DFT results

trigonal Ru5Ni2Ge4 (P3m1) / PET-OMat-S (machine-learned potential) / volume: 14.2 A^3/atom
Fr3RbCu4 (Pmmm), +1% biaxial strain in the (001) plane / DFT-PBEsol / volume: 36.5 A^3/atom
rhombohedral In5Ga2As7 (R3m) / DFT-PBEsol / volume: 26.6 A^3/atom
spinel ZnTi2O4 / GFN1-xTB (tight binding) / volume: 10.1 A^3/atom